Zr4N4BrClI2 (Ama2) / SOGGA (remark: doubtful: it includes the strain energy of another functional's geometry) / energy relative to the Fmm2 order: -3.449 meV/atom